Task: estimate the r2SCAN meta-GGA result for BaAgTe2 (C2/c).
Answer: volume per atom 32 Å3/atom

Q: What does r2SCAN+rVV10, harmonic give for CsCl-type SrTe?
A: The lowest zone-centre optical mode frequency calculated with r2SCAN (negative if imaginary) is 81 cm-1, the highest Γ-point phonon frequency without LO-TO splitting (r2SCAN) is 81 cm-1, the lowest wavenumber of the cell-doubling phonons calculated with r2SCAN (negative if imaginary) is -45 cm-1, the phonon ω_min (r2SCAN, negative if imaginary, else 0) is -45 cm-1 and the maximum phonon frequency (r2SCAN) is 153 cm-1.

Q: What does r2SCAN meta-GGA give for LiAgGeO2 (Iba2)?
A: The volume per atom is 13 Å3/atom.

Task: estimate the r2SCAN meta-GGA result for intermetallic Ti5Mn2In3 (No. 123).
Answer: bulk elastic modulus 93 GPa

Task: estimate the r2SCAN+U result for the (0001) surface of manganese technetium oxide MnTcO3 (No. 148).
Answer: surface energy γ 0.8 J/m²

Q: What does r2SCAN meta-GGA give for RuSr2IO6 (No. 148)?
A: The density ρ is 5.09 g/cm³, the energy above the convex hull of competing phases is 84 meV per atom and the cohesive energy is 4.62 eV/atom.

Q: What does r2SCAN meta-GGA give for the calcium gallium tin nitride Ca2GaSnN3 (No. 8)?
A: The calculated band-gap energy is 1.7 eV.

Q: What does r2SCAN+U give for the calcium bismuth iron oxide CaBiFeO4 (No. 107)?
A: The ΔEf is -2.0 eV/atom.

Q: What does r2SCAN meta-GGA give for PtAl4Ge5 (Cmcm)?
A: The density ρ is 5.46 g/cm³, the energy above the convex hull of competing phases is 12 meV per atom, the cohesive energy is 4.24 eV/atom and the electronic DOS g(EF) is 0.15 per eV per atom.

Task: estimate the r2SCAN meta-GGA result for Al13ScNi6Be2SrNaO36 (No. 6).
Answer: ΔEf -2.6 eV/atom

Q: What does r2SCAN+rVV10 give for the neodymium palladium hydride NdPd3H4 (No. 44)?
A: The ΔEf is -0.5 eV/atom.

Q: What does r2SCAN meta-GGA give for the rhenium osmium carbide Re4OsC (No. 166)?
A: The ΔEf is 0.2 eV/atom.

Q: What does r2SCAN+rVV10 give for PtGeTe (No. 29)?
A: The ΔEf is -0.5 eV/atom.

Task: estimate the r2SCAN meta-GGA result for the vanadium tungsten silicide VWSi2 (No. 51).
Answer: calculated band-gap energy 0.0 eV

Task: estimate the HSE06 hybrid DFT result for the silver magnesium aluminum selenide AgMg2AlSe4 (No. 121).
Answer: calculated Eg^dir 2.95 eV

Q: What does r2SCAN meta-GGA give for CuLiNaOF2 (No. 139)?
A: The net magnetization is 0.0 μB per atom.

Q: What does r2SCAN meta-GGA give for intermetallic TiSn2 (No. 70)?
A: The ΔEf is -0.2 eV/atom.

Q: What does r2SCAN meta-GGA give for Sc2CO (No. 166)?
A: The net magnetization is 0.0 μB per atom.

Task: estimate the r2SCAN+rVV10 result for Mg3SiPN5 (No. 14).
Answer: ΔEf -1.2 eV/atom

Task: estimate the r2SCAN+U result for Tc2CrO2F7 (1 0 1) (No. 15).
Answer: E_vac − EF 6.4 eV

Task: estimate the r2SCAN meta-GGA result for Mn4NH3 (No. 221).
Answer: density ρ 6.12 g/cm³, energy above the convex hull of competing phases 43 meV per atom, cohesive energy 3.26 eV/atom and electronic DOS g(EF) 0.46 per eV per atom

Task: estimate the r2SCAN+D4 result for Cd2SeI2 (P-3m1).
Answer: bulk elastic modulus 24 GPa

Q: What does r2SCAN meta-GGA give for the copper niobium oxide Cu5NbO4 (No. 13)?
A: The ΔEf is -1.0 eV/atom.

Task: estimate the AFQMC on cohesion (with the RPA's size correction) result for ordered Mg0.75Zn0.25O (No. 187).
Answer: AFQMC atomization energy per atom 4.72 eV/atom and proportion of the cohesion energy arising from correlation effects 31 %